Computed values

AgCu₂Sn [Fm3̄m], +3% isotropic strain within the (111) plane | PET-MAD-S 1.6 (machine-learned potential) | E(ε) − E(0): 16.72 meV per atom | mean in-plane stress σ∥ (positive = tensile): 5.506 GPa